Calculated properties

Calculations on aluminum at a Σ5 (001) twist grain boundary in face-centered cubic copper (1.56 at/nm² of solute) with RPBE (remark: the same calculation in r2SCAN missed its lab check) yield an energy change on moving the solute from its most stable bulk Cu site to the most stable segregation site (negative if bound) of -0.05 eV.